Calculated properties

Compound	Symmetry	Functional	Remark	Formation energy [eV/atom]
orthorhombic NiPtCo4Fe4	Amm2, no. 38	r2SCAN meta-GGA	doubtful: it includes the strain energy of another functional's geometry	-0.06
rhombohedral Rb2GeSe2O8	R-3m, no. 166	GGA-PBEsol	-	-1.14
monoclinic Rh3RuZr2Hf2	Cm, no. 8	MACE-MPA-0 (machine-learned potential)	-	-0.79
MnFe4Pt3Co4	Pmmm	HSE06 hybrid DFT	doubtful: it relaxed to a cell whose proportions differ from the given one's by over 8%	-0.40
tetragonal IrAgCo4	P4/mmm, no. 123	optB88-vdW	doubtful: it includes the strain energy of another functional's geometry	0.20
orthorhombic Bi3KCs	Fmmm, no. 69	DFT-LDA	doubtful: it includes the strain energy of another functional's geometry	-0.31
orthorhombic AlGa2ScN4	Pmm2, no. 25	r2SCAN meta-GGA	-	-1.16
hexagonal Pd2RuMg3Ge3	P-62m, no. 189	r2SCAN meta-GGA	-	-0.45
NiCu2	Cmmm	r2SCAN meta-GGA	-	0.04
trigonal Ta2NiCo6Si2	P3m1, no. 156	mBEEF	doubtful: it includes the strain energy of another functional's geometry	-0.17
tetragonal Cu3Pt4W	I4/mmm, no. 139	PET-OMat-S (machine-learned potential)	-	-0.18
tetragonal ordered Ba0.8Ca0.2O	I4/m, no. 87	MACE-MPA-0 (machine-learned potential)	-	-2.63
BaSrHgP2	Cmc21	r2SCAN meta-GGA	-	-1.02
monoclinic Al2Se3S2	Cm, no. 8	r²SCAN+D3(BJ)	-	-0.68
trigonal NiRh2	P-3m1, no. 164	vdW-DF2	doubtful: it includes the strain energy of another functional's geometry	0.21
V5WRu4	P4/mmm	DFT-LDA	doubtful: it includes the strain energy of another functional's geometry	-0.18